{"compound": "Ge3Mg2Pd2SnSr2", "space_group": "C2", "method": "r²SCAN", "density [g/cm3]": 5.864, "average nearest-neighbor distance [Å]": 2.757, "lattice parameter a [Å]": 6.208, "b-axis length [Å]": 11.34, "unit cell dimension c [Å]": 6.223, "cell angle beta (conventional cell) [deg]": 90.59}
{"compound": "Cu2I5Rb3", "space_group": "Immm", "method": "r²SCAN", "volume [Å^3/atom]": 37.5}
{"compound": "O1-NiO2", "space_group": "P-3m1", "system": "+1.6% strain applied along the [1-100] axis", "method": "HSE06+D3", "calculated minimum direct band gap [eV]": 2.744, "E(ε) − E(0) [meV/atom]": 2.888, "axial stress under uniaxial loading (tensile positive) [GPa]": 5.836}
{"compound": "MoN2Ti", "space_group": "P312", "method": "r²SCAN", "average DOS within approximately ±0.4 eV of the Fermi level [states/eV per atom]": 0.330}
{"compound": "Al2MoPt", "space_group": "P4/mmm", "method": "HISS", "average DOS within approximately ±0.2 eV of the Fermi level [states/eV per atom]": 0.168, "Fermi-surface average of vF [10⁵ m/s]": 6.475, "ν_VRH": 0.300, "isotropic aggregate VP [km/s]": 5.801, "isotropic aggregate VS [km/s]": 3.102, "θD^el [K]": 423.2}
{"compound": "AlB2GaN4", "space_group": "Pm", "system": "ε_biax = -1.5% in the (010) plane", "method": "HSE", "calculated VBM–CBM gap [eV]": 5.49}
{"compound": "CaHf2O7Zr", "space_group": "C2", "system": "ε_biax = +1% in the (001) plane", "method": "revM06", "calculated minimum direct band gap [eV]": 7.832}
{"compound": "PdY4Zn", "space_group": "P4/mmm", "method": "rSCAN", "remark": "doubtful: it includes the strain energy of another functional's geometry", "formation energy from the elements [eV per atom]": -0.42}
{"compound": "CdMgN2Sr", "space_group": "I4mm", "method": "MACE-MPA-0 (machine-learned potential)", "remark": "without LO-TO splitting", "ω_max(Γ) [cm^-1]": 636}
{"compound": "CuMoRu5W", "space_group": "Amm2", "system": "lattice fixed to that of WMoRu5Ag", "method": "r²SCAN", "e-ph coupling constant": 0.387, "electronic MFP λe (T = 300 K) [nm]": 4.560}
{"compound": "Li3NaO6Sn2", "space_group": "P1", "method": "GGA-PBEsol", "K0 [GPa]": 66}
{"compound": "Al3N2As", "space_group": "I-4m2", "system": "on the lattice of Ga3N2As", "method": "GGA-PBEsol", "remark": "doubtful", "basal-plane ρe-ph at 300 K [uOhm cm]": 66.12, "c-axis electron-phonon resistivity at 300 K [uOhm cm]": 189.5, "e-ph coupling constant": 0.379, "electronic MFP λe (T = 300 K) [nm]": 7.791}